{"compound": "gaseous InMe2(OiPr)", "system": "name: isopropoxodimethylindium", "method": "ωB97M-V//ωB97X-D3(BJ)", "E(cation, optimized) − E(cation, neutral geometry) [eV]": -0.78}
{"compound": "near-interface In vacancy with H incorporated in an amorphous Al2O3/bixbyite In2O3(001) stack", "system": "3.7 Å into the bixbyite In2O3 from interface 1", "method": "hybrid DFT (HSE06)", "remark": "one site in one model; this method missed its lab check", "position of the +2/+1 defect level above the bixbyite In2O3 valence band maximum [eV]": 0.62, "position of the +1/-1 defect level above the bixbyite In2O3 valence band maximum [eV]": 1.50, "position of the +1/-2 defect level above the bixbyite In2O3 valence band maximum [eV]": 1.43}
{"compound": "gas-phase dissociative ionization e⁻ + ZnCl(hmds) → Zn(hmds) + Cl⁺ + 2 e⁻", "system": "hmds: bis(trimethylsilyl)amido", "method": "PBE0-D3(BJ)//ωB97X-D3(BJ)", "remark": "not checked against measurements", "thermochemical threshold E_th(0 K) [eV]": 17.55}
{"compound": "Zn at the coincidence interface of Rh(111) with β-Si3N4(0001)", "system": "one solute atom per 1.56 nm², matched at 25:3 surface cells, rotated by 30°, Si3N4 strained by 2% and 2%", "method": "RPBE", "remark": "not checked against measurements; an idealized interface, with no sites tried inside the Si3N4", "solute binding energy at the most stable site relative to a substitutional site in bulk Rh, negative if bound [eV]": -0.53}
{"compound": "gaseous Cr(C6H6)2", "system": "from the crystal with space group Pa-3, 4 formula units per primitive cell", "method": "rev-vdW-DF2", "dipole moment magnitude [D]": 0.00, "lowest harmonic vibrational frequency [cm^-1]": 48, "average Cr-C bond distance [angstrom]": 2.132}
{"compound": "bixbyite In2O3", "space_group": "Ia-3", "system": "Zn on In's site, charge +1, spin 1, on the In site with 6 O at a mean 2.19 Å, about C2 symmetry, nucleus: O with 3 In at 2.16 to 2.27 Å, with the most spin, mean of 2 alike", "method": "hybrid DFT (HSE06)", "remark": "a lower, rearranged state exists", "isotropic ¹⁷O HFCC [MHz]": -23.3, "anisotropic part b of the ¹⁷O hyperfine interaction (A∥ = a_iso + 2b) [MHz]": -60.3, "¹⁷O nuclear quadrupole coupling e²Qq/h [MHz]": -12.9, "asymmetry parameter η": 0.06, "local spin population from Voronoi analysis [electrons]": 0.806, "atomic s spin population ρ_s (PAW sphere) [electrons]": 0.012}
{"compound": "β-Si3N4", "system": "Fe in an interstitial position (Fe_{i}), charge +2, spin 2, about Ci symmetry, nucleus: Si with 4 N at 1.72 to 1.78 Å, 3.47 Å from the atom with the most spin, mean of 2 alike, the 3rd highest in isotropic coupling's size of 3 such", "method": "hybrid DFT (HSE06)", "remark": "the isotropic part lacks core polarization", "²⁹Si principal hyperfine coupling constant (smallest in magnitude) [MHz]": 0.14, "middle principal silicon-29 HFC value by magnitude [MHz]": 0.30, "²⁹Si principal hyperfine coupling constant of largest magnitude [MHz]": -0.81}
{"compound": "melt-quenched amorphous InGaZnO4 (quench rate 270 K/ps)", "system": "O atom (neighbours Ga at 1.87 Å (which has 4 O), Ga at 2.04 Å (5 O), Zn at 2.24 Å (5 O), In at 2.25 Å (6 O), Zn at 2.48 Å (3 O); 3.72 Å from the defect) at an O vacancy (charge 0; the missing O was bonded to 1 In and 2 Zn; nearest metals Zn at 1.4 Å, In at 1.7 Å, Zn at 1.8 Å, In at 3.2 Å and Zn at 3.5 Å)", "method": "DFT (r2SCAN)", "remark": "such values missed their lab check; a learned potential made the glass; the structure isn't a minimum in HSE06", "¹⁷O QCC (C_Q) [MHz]": 3.82, "electric field gradient asymmetry parameter": 0.45}